First-principles data

rev-vdW-DF2 gives Sn₂Pb₂SeTe₃ in Pm, #6 a density of 7.189 g/cm³, a mean distance to the nearest neighbour of 2.958 Å, a lattice constant a of 4.636 Å, a lattice constant b of 4.504 Å, a lattice constant c of 12.32 Å and a β of the conventional cell of 90.36 °.
GGA-PBEsol predicts that CsFe₂SiAs in I4mm, #107 (ferromagnetic (100) sheets with alternating magnetization) has a density of 5.219 g/cm³ and a mean distance to the nearest neighbour of 2.534 Å.
GGA-PBEsol gives Fe₄Pt in I4/mmm, #139 a density of 11.46 g/cm³, a mean distance to the nearest neighbour of 2.470 Å, a lattice constant a of 2.855 Å, a lattice constant c of 14.87 Å and a mean distance from the Pt site to its 8 nearest neighbours of 2.613 Å.
GGA-PBEsol gives Fe₂MnNi₉ in Cmmm, #65 a density of 8.994 g/cm³, a mean distance to the nearest neighbour of 2.456 Å, a lattice constant a of 4.947 Å, a lattice constant b of 14.83 Å, a lattice constant c of 3.497 Å and a mean distance from the Mn site to its 12 nearest neighbours of 2.486 Å.
PBE+D3(BJ) gives rutile-type CaBr₂ a density of 3.346 g/cm³, a mean distance to the nearest neighbour of 2.882 Å, a lattice constant a of 6.754 Å, a lattice constant c of 4.350 Å and a shortest distance from Ca to another atom of 2.882 Å. Measurements on CaBr2 (orthorhombic, Pnnm) find a density of 3.353 g/cm³ (298 K).
GGA-PBE gives BSb in I4/mmm, #139 a density of 6.980 g/cm³, a mean distance to the nearest neighbour of 2.503 Å, a lattice constant a of 3.550 Å, a lattice constant c of 5.005 Å and a mean distance from the B site to its 6 nearest neighbours of 2.508 Å.
PBE+D3(BJ) gives SbTaC₂ in R3m, #160 a density of 7.489 g/cm³, a mean distance to the nearest neighbour of 2.093 Å, a lattice constant a of 3.389 Å, a lattice constant c of 21.85 Å and a mean distance from the Ta site to its 4 nearest neighbours of 2.047 Å.
GGA-PBEsol gives Ti3Hf3Al2C4 in P-3m1 a density of 7.835 g/cm³, a mean distance to the nearest neighbour of 2.290 Å, a lattice constant a of 3.170 Å, a lattice constant c of 19.02 Å and a mean distance from the Hf site to its first shell of neighbours of 2.253 Å.
GGA-PBEsol predicts that SrSc2TiO6 in R32 has a density of 4.306 g/cm³, a mean distance to the nearest neighbour of 1.957 Å, a lattice constant a of 5.529 Å, a lattice constant c of 14.04 Å and a mean distance from the Ti site to its 3 nearest neighbours of 1.828 Å.
r²SCAN predicts that ScBa₂TaO₆ in P4/mmm, #123 (P4/mmm-type order, 33% pairs of dissimilar atoms) has a density of 7.042 g/cm³ and a mean distance to the nearest neighbour of 2.173 Å.
GGA-PBEsol predicts that GaAlSb2 in P3m1 has a density of 4.881 g/cm³, a mean distance to the nearest neighbour of 2.655 Å, a lattice constant a of 4.329 Å, a lattice constant c of 7.131 Å and a mean distance from the Sb site to its 4 nearest neighbours of 2.659 Å.
GGA-PBE predicts that Ir has a density of 22.04 g/cm³, a mean distance to the nearest neighbour of 2.736 Å, a lattice constant a of 3.869 Å and a mean distance from the Ir site to its 12 nearest neighbours of 2.736 Å. Experimentally, Ir (Fm-3m) has a density of 22.55 g/cm³ (299 K, X-ray) and a = 3.84 Å.
GGA-PBEsol gives NiHg in Pm3̄m, #221 a density of 14.50 g/cm³, a mean distance to the nearest neighbour of 2.682 Å, a lattice constant a of 3.096 Å and a mean distance from the Hg site to its 8 nearest neighbours of 2.682 Å. When NiHg (AuCu (L1_0) type, P4/mmm) is measured, the density is 15.4 g/cm³ (X-ray density, X-ray diffraction).
GGA-PBE gives theta-Ni2Si in P63/mmc a density of 7.307 g/cm³, a mean distance to the nearest neighbour of 2.337 Å, a lattice constant a of 3.912 Å, a lattice constant c of 4.988 Å and a mean distance from the Ni site to its first shell of neighbours of 2.513 Å. As measured, it has a density of 7.88 g/cm³ (θ, hexagonal, X-ray) and a = 3.805, c = 4.89 Å (θ (Ni2In type)).
GGA-PBE gives VPtSi in F4̄3m, #216 a density of 9.198 g/cm³, a mean distance to the nearest neighbour of 2.524 Å, a lattice constant a of 5.828 Å and a mean distance from the Pt site to its 8 nearest neighbours of 2.524 Å.
r²SCAN gives In2Ga2AlP5 in C222 a density of 4.086 g/cm³, a mean distance to the nearest neighbour of 2.412 Å, a lattice constant a of 5.624 Å, a lattice constant b of 28.33 Å and a lattice constant c of 5.621 Å.
GGA-PBE gives ZnBeSeTe in P3m1 a density of 5.044 g/cm³, a mean distance to the nearest neighbour of 2.358 Å, a lattice constant a of 4.019 Å, a lattice constant c of 6.611 Å and a mean distance from the Be site to its 4 nearest neighbours of 2.410 Å.
GGA-PBEsol predicts that ordered W₀.₇₅Mo₀.₂₅ in C2/m, #12 (Immm atomic arrangement) has a density of 17.23 g/cm³ and a mean distance to the nearest neighbour of 2.725 Å.
GGA-PBE predicts that Hf₃InN₄ in Pm3̄m, #221 has a density of 11.97 g/cm³, a mean distance to the nearest neighbour of 2.305 Å, a lattice constant a of 4.609 Å and a mean distance from the Hf site to its 6 nearest neighbours of 2.305 Å.
PBE+D3(BJ) gives CuScCl₄ in P2/m, #10 a density of 3.115 g/cm³, a mean distance to the nearest neighbour of 2.477 Å, a lattice constant a of 5.861 Å, a lattice constant b of 3.626 Å, a lattice constant c of 6.299 Å and a β of the conventional cell of 94.52 °.
r²SCAN gives AgCd₂CCl in Imma, #74 (Cm atomic arrangement) a density of 6.806 g/cm³, a mean distance to the nearest neighbour of 2.441 Å, a lattice constant a of 6.448 Å, a lattice constant b of 8.979 Å and a lattice constant c of 6.407 Å.
GGA-PBE gives Cu₅S₂Se₂Te in R3m, #160 a density of 5.445 g/cm³, a mean distance to the nearest neighbour of 2.311 Å, a lattice constant a of 3.802 Å, a lattice constant c of 48.77 Å and a mean distance from the Cu site to its 4 nearest neighbours of 2.376 Å.
GGA-PBEsol gives Au₄SnSiSb₄ in Amm2, #38 a density of 10.08 g/cm³, a mean distance to the nearest neighbour of 2.631 Å, a lattice constant a of 11.97 Å, a lattice constant b of 3.105 Å, a lattice constant c of 12.60 Å and a mean distance from the Sn site to its 9 nearest neighbours of 3.024 Å.
GGA-PBEsol predicts that SrAl₄ in I4/mmm, #139 has a density of 2.985 g/cm³, a mean distance to the nearest neighbour of 2.779 Å, a lattice constant a of 4.406 Å, a lattice constant c of 11.21 Å and a mean distance from the Al site to its first shell of neighbours of 2.660 Å. When it is measured, the density is 2.948 g/cm³ (X-ray density) and a = 4.46 Å (BaAl4 type (D1_3), X-ray diffraction).
GGA-PBEsol predicts that KYPb₂O₆ in I4̄2m, #121 has a density of 7.479 g/cm³, a mean distance to the nearest neighbour of 2.237 Å, a lattice constant a of 5.742 Å, a lattice constant c of 8.597 Å and a mean distance from the Pb site to its 6 nearest neighbours of 2.158 Å.
GGA-PBEsol gives HfMoN₂ in P3̄m1, #164 a density of 11.77 g/cm³, a mean distance to the nearest neighbour of 2.206 Å, a lattice constant a of 2.925 Å, a lattice constant c of 5.758 Å and a mean distance from the Hf site to its 6 nearest neighbours of 2.245 Å.
r²SCAN gives Al₅BN₃As₃ in Cm, #8 (at a pressure of 3 GPa) a density of 4.004 g/cm³, a mean distance to the nearest neighbour of 1.967 Å and a mean distance from the As site to its 4 nearest neighbours of 2.501 Å.
GGA-PBEsol gives NbSe₂ in I4₁/amd, #141 a density of 6.621 g/cm³, a mean distance to the nearest neighbour of 2.538 Å, a lattice constant a of 5.065 Å, a lattice constant c of 9.811 Å and a mean distance from the Se site to its 3 nearest neighbours of 2.567 Å. Measurements on NbSe2 (P63/mmc) find a density of 6.3 g/cm³.
GGA-PBEsol gives In₂B₂AlP₅ in R3m, #160 a density of 3.876 g/cm³, a mean distance to the nearest neighbour of 2.167 Å, a lattice constant a of 3.701 Å, a lattice constant c of 46.93 Å and a mean distance from the B site to its 4 nearest neighbours of 2.147 Å.
GGA-PBEsol gives gamma-Cu3Sn in Fm-3m a density of 9.220 g/cm³, a mean distance to the nearest neighbour of 2.625 Å, a lattice constant a of 6.063 Å and a mean distance from the Cu site to its 8 nearest neighbours of 2.625 Å. In the lab, Cu3Sn (Fm-3m) shows a = 6.11 Å (γ, cF16). In the lab, Cu3Sn (phase not stated) shows a density of 8.9 g/cm³ (298 K).
GGA-PBE predicts that TaNb₂Bi₃ in Cm, #8 has a density of 11.81 g/cm³, a mean distance to the nearest neighbour of 2.888 Å, a lattice constant a of 13.12 Å, a lattice constant b of 3.844 Å, a lattice constant c of 11.59 Å and a β of the conventional cell of 107.1 °.
GGA-PBE predicts that Ni2MnGa in Fm-3m (+1% biaxial strain in the (001) plane) has a density of 8.199 g/cm³, a mean distance to the nearest neighbour of 2.516 Å, a shortest distance from Ga to its first shell of neighbours of 2.516 Å, a longest distance from Ga to its first shell of neighbours of 2.516 Å and a strain normal to the (001) plane of -1.908 %. In experiments on unstrained Ni2MnGa (L2_1, Fm-3m), the density is 8.14 g/cm³ (powder, X-ray density from cell with a = 5.823 A, X-ray diffraction).